Computed values

At the r2SCAN molecular dynamics level, the recoil ejection of HfF from the surface of initially bare amorphous HfO₂, with O replaced by 2 F at 2.5 per nm² (kick along the outward normal to the group HfF as a whole with ligands that it shared with its neighbours, which has 3 Hf-O, 3 Hf-F and 1 F-Hf bonds to the surface and whose Hf lies 2.83 Å below the highest atom, 1.19 nm² cell at 0 K, one trajectory after a recoil of 17.96 eV, the departing fragment being the kicked atoms with any ligands that hung on them, less any that have broken away) (remark: may be off, as the trajectory didn't conserve energy well; a learned potential made the glass) shows an upward displacement of the departing fragment at t = 14.07 fs of 0.57 Å, an upward displacement of the departing fragment at t = 26.33 fs of 1.01 Å, an upward displacement of the departing fragment at t = 42.69 fs of 1.50 Å, an upward displacement of the departing fragment at t = 63.1 fs of 2.01 Å, an upward displacement of the departing fragment at t = 87.46 fs of 2.54 Å and an upward displacement of the departing fragment at t = 115.94 fs of 3.02 Å.